Simulation summary

When a surface Hf atom (bonded to 4 O and 2 F, and to O of the adsorbate; 1.0 Å below the adsorbate-free surface's top heavy atom) beside reacted hexafluoroacetylacetone (enol) (split into C5HF6O2 (on Hf) and H (on O)) on fluorinated monoclinic HfO2(001) surface with 7.6 bridging F atoms per nm² (surface concentration Γ = 0.95 nm⁻²) is calculated with r²SCAN on r²SCAN+rVV10 geometries (remark: one of several forms of this termination; the surface is metastable, as it has a lower form; other products may be lower), the Bader atomic charge q(Hf) in the electronic ground state is 2.69 e and the Bader charge of Hf with the core hole (hole charge included) is 2.85 e.